Simulation summary

SrPdAs (P63/mmc), r2SCAN structure | LAK + Boltzmann transport with a constant mean free path (remark: the same calculation in r2SCAN missed its lab check; so anisotropic that a polycrystal's value can lie far from the mean) | apparent carrier concentration from the magnitude of the mean Hall coefficient at 295 K 0.663 ×10²² cm⁻³ | Hall mobility at 295 K normalized to a 1 nm mean free path 5.12 cm2/V·s